Computed values

r2SCAN predicts that Mg2Rh4AlSi (space group P4/mmm, #123) has a width of the photon-energy range with hyperbolic dispersion of 0.00 eV and an average imaginary part of the interband relative permittivity (800–2500 nm) of 21.
r2SCAN gives Ba2MgAu6Si (space group R-3m, #166) a width of the photon-energy range with hyperbolic dispersion of 0.00 eV and an average imaginary part of the interband relative permittivity (800–2500 nm) of 35.
r2SCAN gives SrZnIn (space group C2/m) a width of the photon-energy range with hyperbolic dispersion of 0.00 eV and an average imaginary part of the interband relative permittivity (800–2500 nm) of 27.
r2SCAN predicts that Ca2Pt3CuAs4 (space group P-4m2, #115) has a width of the photon-energy range with hyperbolic dispersion of 0.00 eV and an average imaginary part of the interband relative permittivity (800–2500 nm) of 33.
r2SCAN predicts that Ca4Ag3Si (space group R-3m, #166) has a width of the photon-energy range with hyperbolic dispersion of 0.00 eV and an average imaginary part of the interband relative permittivity (800–2500 nm) of 28.
r2SCAN predicts that LaPt2Zn3 (space group C2/m, #12) has a width of the photon-energy range with hyperbolic dispersion of 0.00 eV and an average imaginary part of the interband relative permittivity (800–2500 nm) of 45.
r2SCAN predicts that Ti4RhN2 (space group Cmcm, #63) has a width of the photon-energy range with hyperbolic dispersion of 0.00 eV and an average imaginary part of the interband relative permittivity (800–2500 nm) of 41.
r2SCAN+rVV10 predicts that AuInBi (space group C2/m, #12) has a width of the photon-energy range with hyperbolic dispersion of 0.00 eV and an average imaginary part of the interband relative permittivity (800–2500 nm) of 58.
r2SCAN predicts that LaMg4Pd2 (space group Cmmm, #65) has a width of the photon-energy range with hyperbolic dispersion of 0.00 eV and an average imaginary part of the interband relative permittivity (800–2500 nm) of 46.
r2SCAN+rVV10 predicts that Sn2BiTe (space group I41/amd, #141) has a width of the photon-energy range with hyperbolic dispersion of 0.00 eV and an average imaginary part of the interband relative permittivity (800–2500 nm) of 54.
r2SCAN+rVV10 predicts that elemental bismuth (space group Cmcm, #63) has a width of the photon-energy range with hyperbolic dispersion of 0.00 eV and an average imaginary part of the interband relative permittivity (800–2500 nm) of 39.
r2SCAN predicts that Ca2RhZn2 (space group Immm, #71) has a width of the photon-energy range with hyperbolic dispersion of 0.07 eV and an average imaginary part of the interband relative permittivity (800–2500 nm) of 26.